Calculated properties

| formula | symmetry | system | functional | remark | E_surf [J m⁻²] |
|---|---|---|---|---|---|
| perovskite SrIrO3 | Pnma | (100) surface, 8.4 Å film | GGA-PBEsol | doubtful: the cells may differ in a second way, such as a distortion that only some of them made, so their differences needn't come from the stated change | 1.3 |
| (110) tetragonal beryllium hydride surface | I-42d, no. 122 | d_slab = 13.9 Å | DFT-LDA | doubtful: it includes the strain energy of another functional's geometry | 1.1 |
| (100) monoclinic ordered Cd0.6Hg0.4S0.6Se0.4 surface | C2, no. 5 | d_slab = 4.7 Å | HSE06 hybrid DFT | - | 0.4 |
| (100) tetragonal CeCu2Si2 surface | I4/mmm, no. 139 | d_slab = 8.1 Å | GGA-PBEsol | - | 1.9 |
| YB | Cmcm | (100) surface, 8.8 Å film | GGA-PBEsol | - | 1.8 |
| Ti4AlGeN2 | P-6m2 | (11-20) surface, 4.5 Å film | PET-OMat-S (machine-learned potential) | - | 2.0 |
| (100) tetragonal SrLa4Pt4 surface | I4/m, no. 87 | d_slab = 14.3 Å | SevenNet-l3i5 (machine-learned potential) | - | 0.4 |
| (110) tetragonal Zr4PdAu surface | P4/mmm, no. 123 | d_slab = 4.7 Å | HSE06 hybrid DFT | doubtful: it includes the strain energy of another functional's geometry | 1.8 |
| (101) tetragonal AuIn8 surface | I4/mmm, no. 139 | d_slab = 8.2 Å | HSE06 hybrid DFT | doubtful: it includes the strain energy of another functional's geometry | 0.3 |
| (010) orthorhombic Pt2GeBi surface | Pbcm, no. 57 | d_slab = 3.6 Å | HSE06 hybrid DFT | doubtful: it includes the strain energy of another functional's geometry | 0.7 |
| (001) tetragonal ordered ScTa0.5Nb0.5Ge surface | P-4m2, no. 115 | d_slab = 14.7 Å | GGA-PBEsol | - | 1.2 |
| (110) cubic CrMn2Si surface | Fm-3m, no. 225 | d_slab = 5.9 Å | DFT-LDA | doubtful: it includes the strain energy of another functional's geometry | 3.3 |
| Ag2F5 | C2/c | (100) surface, 13.5 Å film | GGA-PBEsol | - | 0.2 |
| (001) monoclinic RhPt2Bi4 surface | C2/m, no. 12 | d_slab = 18.2 Å | GGA-PBEsol | - | 1.1 |
| (100) tetragonal BaIrGe surface | P4/nmm, no. 129 | d_slab = 6.3 Å | r2SCAN+SOC | doubtful: it includes the strain energy of another functional's geometry | 0.8 |
| (010) monoclinic PtGeSb surface | P21/c, no. 14 | d_slab = 6.4 Å | SG4 | doubtful: it includes the strain energy of another functional's geometry | 1.1 |